Computed values

compound, method, remark, penetration barrier relative to the physisorption minimum [eV]
one Ne atom on free-standing graphene with a trivacancy, r²SCAN+rVV10, r2SCAN+rVV10 missed its lab check on the few such cases measured; assumes that the spin changes freely, 2.71